Simulation summary

Zn2SnSiN4 [Pmn21] by PBEsol → electron effective mass m* 0.20 m_0
Be2Zn3SSe4 [Cm, #8] by r²SCAN → electron effective mass m* 0.19 m_0
In3GaAl2As2P4 [Cm, #8] by PBEsol → electron effective mass m* 0.09 m_0
CsTe [Pbam, #55] by SG4 → electron effective mass m* 0.94 m_0
LaCrCl6 [Fm-3m, #225] by r2SCAN+rVV10 (remark: doubtful) → electron effective mass m* 0.77 m_0
In2PbF4 [I4/mmm, #139] by r2SCAN+rVV10 → electron effective mass m* 0.29 m_0
AlAsSiS [P3m1, #156], freestanding sheet, 2 layers thick by MS-PBEl → electron effective mass m* 0.73 m_0
Lu4C3 [I-43d] by r²SCAN → electron effective mass m* 0.19 m_0